Simulation summary

## Pd₃In intermetallic [Pm3̄m, cubic], (110) in-plane biaxial strain of +3.6%, no out-of-plane cell relaxation
SCAN+rVV10 results
electronic density of states near the Fermi level (within about 0.2 eV): 0.804 states/eV per atom
average Fermi velocity: 3.558 10⁵ m/s
energy relative to the unstrained structure: 41.31 meV per atom
direction-averaged in-plane stress σ_ip (positive for tension): 10.94 GPa

## MoIr₃Al₂ intermetallic [P4/mmm, tetragonal]
SG4 results
softest optical mode frequency at q = 0 (negative if unstable): 97.40 1/cm

## lithium tetraselenophosphate [Pmn2₁, orthorhombic], (010) in-plane biaxial strain of -2.4%, no out-of-plane cell relaxation
GGA-PBEsol results
remark: doubtful
electron effective mass m*: 0.59 m_e

## strontium pyrotantalate [Cmc2₁, orthorhombic], +2% (001) biaxial strain
HSE results
calculated bandgap energy: 4.29 eV
experimental value: unstrained Sr2Ta2O7 (Cmcm): band gap 4.5 eV

## HfGaIr₂ intermetallic [Fm3̄m, cubic], fixed HfMnIr₂ cell
AM05 results
electronic density of states near the Fermi level (within about 0.2 eV): 1.007 states/eV per atom
average Fermi velocity: 2.668 10⁵ m/s

## Rn [Fm3̄m, cubic], face-centered cubic starting structure
PET-MAD-S 1.6+D3(BJ) (machine-learned potential) results
G_VRH: 0.66 GPa
VRH Young's modulus: 1.85 GPa
single-crystal elastic constant C11: 3.61 GPa
single-crystal elastic constant C12: 3.23 GPa
single-crystal elastic constant C44: 1.42 GPa
Poisson's ratio ν_H in the Hill approximation: 0.408

## strontium lanthanum zinc silicide (SrLaZn₂Si₂) [C2/m, monoclinic]
PET-OMat-S (machine-learned potential) results
cell volume per atom: 23.3 Å³ per atom

## chromium platinum fluoride (CrPtF₆) [P3̄1c, trigonal]
HSE results
calculated bandgap energy: 1.64 eV

## Fe₂Ru₉Pd intermetallic [P4/mmm, tetragonal]
GGA-PBEsol results
electronic density of states near the Fermi level (within about 0.4 eV): 1.121 states/eV per atom
spin polarization around the Fermi energy: -6.46 %
maximum local spin moment: 1.145 μ_B

## Au3Bi [Pmmn]
r²SCAN results
remark: doubtful: two programs disagree under PBEsol
a: 4.534 Å

## CrAu₃ intermetallic [I4/mmm, tetragonal]
mBEEF results
remark: doubtful: it includes the strain energy of another functional's geometry
formation energy: -0.13 eV atom⁻¹

## scheelite-type lutetium orthovanadate
HSE results
a: 4.982 Å
cell parameter along the c axis: 11.07 Å
theoretical density: 7.005 g/cm^3
average nearest-neighbor distance: 1.815 Å
shortest Lu nearest-neighbour distance: 2.320 Å
longest Lu–neighbour distance in the first coordination sphere: 2.358 Å
experimental value: LuVO4 (zircon-type, I41/amd): density 6.266 g/cm³ (single crystal, 296 K, X-ray density, single-crystal X-ray diffraction)

## CrRuFe₂ intermetallic [P4/mmm, tetragonal], +0.8% [110] uniaxial strain
SevenNet-l3i5 (machine-learned potential) results
energy relative to the unstrained structure: 0.615 meV per atom
σ (uniaxial, tension positive): 2.046 GPa

## Cs2CdAsH [P21/m]
TASK results
electron effective mass m*: 0.35 m_e

## CoAl2SeO8 [Cmmm]
LAK results
remark: doubtful: it includes the strain energy of another functional's geometry
formation energy: -1.88 eV atom⁻¹

## Ag3TlZrS4 [P-43m], -1% biaxial strain in the (001) plane
r²SCAN results
calculated bandgap energy: 2.19 eV

## ZrO2 [Pca21], +3% biaxial strain in the (010) plane
PET-MAD-S 1.6 (machine-learned potential) results
energy relative to the unstrained structure: 20.34 meV per atom
direction-averaged in-plane stress σ_ip (positive for tension): 8.520 GPa

## Al₅NAs₂Sb₂ [Cm, monoclinic], at a pressure of 2 GPa
r²SCAN results
cell volume per atom: 22.3 Å³ per atom

## Ga₂BPAs₂ [Imm2, orthorhombic], (001) in-plane biaxial strain of +3%, no out-of-plane cell relaxation
GW (G0W0@r2SCAN) results
calculated smallest valence-to-conduction band gap at the same k-point: 1.327 eV

## platinum pernitride [Pa3̄, cubic], +1% [001] uniaxial strain
GGA-PBEsol results
calculated bandgap energy: 1.52 eV

## indium bismuth sulfide (In₂BiS₄) [Imma, orthorhombic], +4.5% [010] uniaxial strain
r²SCAN results
longest S–neighbour distance in the first coordination sphere: 2.839 Å
mean lateral strain ε_lat: -2.112 %

## lithium silver iodide (Li₃AgI₄) [Amm2, orthorhombic]
r²SCAN results
formation energy: -1.24 eV atom⁻¹

## NbSrPO₂ [P4/mmm, tetragonal]
HSE results
remark: doubtful: it includes the strain energy of another functional's geometry
formation energy: -2.00 eV atom⁻¹

## Ni3PtAu2Cu9 [Cm]
vdW-DF-C09 results
remark: doubtful: the smearing may have much effect on the result
spin polarization around the Fermi energy: -6.17 %
maximum local spin moment: 0.083 μ_B